| compound | symmetry | theory | result |
|---|---|---|---|
| Nb₂Ti₃Sr₄O₁₅ | R3̄m, #166 | r2SCAN | crystallographic density Dx 5.04 g cm⁻³; signed distance to the hull of all other phases (positive above) 31 meV atom⁻¹; E_coh 6.48 eV/atom |
| ZnY₂O₂ | I4/mmm, #139 | r2SCAN | crystallographic density Dx 5.06 g cm⁻³; signed distance to the hull of all other phases (positive above) 153 meV atom⁻¹; E_coh 5.65 eV/atom; electronic DOS g(EF) 0.21 per eV per atom |
| Sn₂InSbO₈ | C2/m, #12 | r2SCAN | crystallographic density Dx 6.86 g cm⁻³; E_coh 4.64 eV/atom |
| CoNb₄Ge | P4/mcc, #124 | r2SCAN | crystallographic density Dx 8.53 g cm⁻³; signed distance to the hull of all other phases (positive above) 34 meV atom⁻¹; E_coh 5.99 eV/atom; electronic DOS g(EF) 0.81 per eV per atom |
| beryllium tungstate | P4̄3m, #215 | r2SCAN+U | crystallographic density Dx 6.81 g cm⁻³; signed distance to the hull of all other phases (positive above) 177 meV atom⁻¹ |
| In3S4 | Fd-3m | r2SCAN+rVV10 | crystallographic density Dx 4.72 g cm⁻³; signed distance to the hull of all other phases (positive above) 72 meV atom⁻¹; E_coh 3.57 eV/atom; electronic DOS g(EF) 0.31 per eV per atom |
| CaMo6S8 | R-3 | r2SCAN | crystallographic density Dx 5.17 g cm⁻³; signed distance to the hull of all other phases (positive above) -17 meV atom⁻¹; E_coh 5.00 eV/atom; electronic DOS g(EF) 0.68 per eV per atom |
| KGaTe2 | Cc | r2SCAN+rVV10 | crystallographic density Dx 4.32 g cm⁻³; signed distance to the hull of all other phases (positive above) 13 meV atom⁻¹; E_coh 3.07 eV/atom |
| Y₂NBrF | P3̄m1, #164 | rev-vdW-DF2 | crystallographic density Dx 5.35 g cm⁻³; signed distance to the hull of all other phases (positive above) 40 meV atom⁻¹; electronic DOS g(EF) 0.28 per eV per atom |
| PtNi₈ | Immm, #71 | r2SCAN | crystallographic density Dx 10.95 g cm⁻³; signed distance to the hull of all other phases (positive above) 30 meV atom⁻¹; E_coh 4.75 eV/atom; electronic DOS g(EF) 1.22 per eV per atom |
| GaZn₂Ni | P6₃/mmc, #194 | r2SCAN | crystallographic density Dx 7.85 g cm⁻³; signed distance to the hull of all other phases (positive above) 36 meV atom⁻¹; E_coh 2.83 eV/atom; electronic DOS g(EF) 0.24 per eV per atom |
| In₂₃Rb₆Sb₁₇ | P3, #143 | r2SCAN+rVV10 | crystallographic density Dx 5.32 g cm⁻³; signed distance to the hull of all other phases (positive above) 40 meV atom⁻¹; E_coh 2.73 eV/atom |
| Mg₃Se₂S | P6₃/mmc, #194 | r2SCAN+rVV10 | crystallographic density Dx 3.75 g cm⁻³; signed distance to the hull of all other phases (positive above) 26 meV atom⁻¹; E_coh 3.84 eV/atom |
| BeMgGeSiN₄ | Pc, #7 | r2SCAN | crystallographic density Dx 3.98 g cm⁻³; signed distance to the hull of all other phases (positive above) 35 meV atom⁻¹; E_coh 5.18 eV/atom |
| IrCa₄Sr | I4/m, #87 | r2SCAN | crystallographic density Dx 3.09 g cm⁻³; signed distance to the hull of all other phases (positive above) 50 meV atom⁻¹; E_coh 3.06 eV/atom; electronic DOS g(EF) 0.79 per eV per atom |
| BaCsSb | P4̄3m, #215 | r2SCAN | crystallographic density Dx 4.29 g cm⁻³; E_coh 2.68 eV/atom |
| NbNa₂N₂ | R3̄m, #166 | r2SCAN+rVV10 | crystallographic density Dx 3.64 g cm⁻³; signed distance to the hull of all other phases (positive above) 69 meV atom⁻¹; E_coh 4.49 eV/atom; electronic DOS g(EF) 0.28 per eV per atom |
| BaCaMgWN4 | Pca21 | r2SCAN | crystallographic density Dx 5.74 g cm⁻³; signed distance to the hull of all other phases (positive above) 49 meV atom⁻¹; E_coh 5.25 eV/atom |
| Th₄LuLa₂N₇ | P1, #1 | r2SCAN | crystallographic density Dx 10.30 g cm⁻³; signed distance to the hull of all other phases (positive above) 42 meV atom⁻¹; E_coh 6.68 eV/atom; electronic DOS g(EF) 0.33 per eV per atom |
| hafnium germanate | Cmmm, #65 | r2SCAN | crystallographic density Dx 7.96 g cm⁻³; signed distance to the hull of all other phases (positive above) 119 meV atom⁻¹; E_coh 6.31 eV/atom |
| CdZnInOF5 | Pc | r2SCAN+rVV10 | crystallographic density Dx 5.64 g cm⁻³; signed distance to the hull of all other phases (positive above) 76 meV atom⁻¹; E_coh 3.86 eV/atom |
| ZnNb₃N | Cmcm, #63 | r2SCAN | crystallographic density Dx 8.24 g cm⁻³; signed distance to the hull of all other phases (positive above) 60 meV atom⁻¹; E_coh 5.78 eV/atom; electronic DOS g(EF) 0.44 per eV per atom |
| Rb2Ce2S5 | Cmce | r2SCAN+rVV10 | crystallographic density Dx 4.29 g cm⁻³; signed distance to the hull of all other phases (positive above) 34 meV atom⁻¹; E_coh 4.75 eV/atom |
| BiLa₂Te | R3̄m, #166 | r2SCAN+rVV10 | crystallographic density Dx 7.26 g cm⁻³; signed distance to the hull of all other phases (positive above) -1 meV atom⁻¹; E_coh 4.95 eV/atom; electronic DOS g(EF) 0.46 per eV per atom |